DFT results

r2SCAN+rVV10 run on NpB2O6 (space group C2, No. 5), 237Np Mössbauer spectrum finished: isomer shift against NpAl2 (Np) = -43 mm/s